Calculated properties

According to OFR2, YCu3Al2 (Cmmm) has a volume of 15 Å³ per atom.
According to DFT (PBEsol), Y2SbSe (C2/m) has a volume of 26 Å³ per atom.